NbVO₅ (Pmc2₁, no. 26) | DFT (PBE) | electron effective mass m*: 1.18 m0
ZrHf₂GeO₈ (Pmm2, no. 25) | PBE+U | electron effective mass m*: 0.78 m0
ordered Mg₀.₅Hg₀.₅I₂ (P2₁/m, no. 11), two-dimensional structure, number of layers: 2 | DFT-LDA | electron effective mass m*: 0.37 m0
LiBiO₃ (R-3, no. 148) | DFT (PBEsol) | electron effective mass m*: 0.36 m0
ordered ScIn₀.₅Ga₀.₅O₃ (R3, no. 146) | DFT (PBE) | electron effective mass m*: 0.42 m0
ordered MoS₁.₅Te₀.₂₅Se₀.₂₅, two-dimensional structure | r2SCAN meta-GGA | electron effective mass m*: 0.48 m0
La₃Y₃Nb₂O₁₄ (C2, no. 5) | WC (remark: doubtful) | electron effective mass m*: 1.59 m0
LaY5Ta2O14 (C2/m) | DFT (PBEsol) | electron effective mass m*: 1.86 m0
HfZr₂Se₆ (R-3, no. 148) | r2SCAN+D3(BJ) | electron effective mass m*: 0.51 m0
GdGaO₃ (C2/m, no. 12) | DFT (PBEsol) | electron effective mass m*: 0.42 m0
Ge₂SnN₄ (R3m, no. 160) | r2SCAN meta-GGA | electron effective mass m*: 0.16 m0
PbF₄ (I4/mmm, no. 139), two-dimensional structure, number of layers: 3 | DFT-LDA | electron effective mass m*: 0.75 m0
MgCdCaO₃ (C2/m, no. 12) | r2SCAN meta-GGA | electron effective mass m*: 0.35 m0
ordered In₀.₁₂₅Ga₀.₁₂₅Al₀.₇₅P₀.₇₅As₀.₂₅ (Cm, no. 8) | DFT (PBE) (remark: doubtful) | electron effective mass m*: 0.34 m0
AlB₂N₃ (I-4m2, no. 119) | r2SCAN meta-GGA (remark: doubtful) | electron effective mass m*: 0.42 m0
In2SeS (P-3m1) | optB86b-vdW | electron effective mass m*: 0.09 m0
SnPtS₄ (P2/m, no. 10), two-dimensional structure, 1L | PBE+D3(BJ) | electron effective mass m*: 0.53 m0
TaVNb2O10 (P1) | PBEsol+U | electron effective mass m*: 1.22 m0
InGa2Al2SbAs4 (Cm) | AM05 (remark: doubtful: the gap is so narrow that the bands may be inverted) | electron effective mass m*: 0.03 m0
TiGeO4 (Cmmm) | r2SCAN meta-GGA | electron effective mass m*: 0.64 m0
Hf₂ZrS₆ (C2/m, no. 12) | PBE+D3(BJ) (remark: doubtful) | electron effective mass m*: 0.58 m0
MgZnCd2O4 (Cmc21) | AM05 | electron effective mass m*: 0.15 m0
Rb₂N₂O₃S₃ (Pm, no. 6) | AM05 | electron effective mass m*: 1.25 m0
In2Al4As3P3 (P3m1) | DFT (PBE) (remark: doubtful) | electron effective mass m*: 0.42 m0
ordered Sc₀.₅Al₀.₂₅In₀.₂₅N (Cm, no. 8) | DFT-LDA | electron effective mass m*: 0.53 m0
3R-MoSSe (R3m, no. 160) | PBE+D3(BJ) | electron effective mass m*: 0.59 m0
Sc2In4O9 (Cm) | DFT (PBEsol) | electron effective mass m*: 0.26 m0
Si₃H (P-3m1, no. 164), two-dimensional structure, 1L | rev-vdW-DF2 | electron effective mass m*: 0.22 m0
ordered Cs₀.₇₅Rb₀.₂₅Br₀.₅I₀.₅ (I4mm, no. 107) | DFT (PBEsol) | electron effective mass m*: 0.29 m0
Zn2Cd2SSeTe2 (Pmm2) | DFT (PBEsol) | electron effective mass m*: 0.08 m0
ordered SnS₁.₅Se₀.₅ (Pm, no. 6), two-dimensional structure, number of layers: 3 | DFT-LDA | electron effective mass m*: 0.36 m0
LaSc₂GaO₆ (R3, no. 146) | AM05 (remark: doubtful) | electron effective mass m*: 3.94 m0